DFT results

Q: What does HSE06 (relaxed in HSE06) give for the N_O defect in amorphous InGaZnO4 with a low mass density of 5.24 g cm⁻³ (at an O site originally bonded to Ga at 1.87 Å, In at 2.11 Å, In at 2.15 Å) (remark: a learned potential made the glass; not checked against measurements, and a related check on crystals missed; one site in one model)?
A: The reaction energy Er for occupying the vacant O site from ½N2 (charge state going from 0 to -1, electron chemical potential at the CBM, negative if downhill) is -0.06 eV and the reaction energy Er for occupying the vacant O site from ½N2 (charge state going from +2 to -1, electron chemical potential at the CBM, negative if downhill) is -0.80 eV.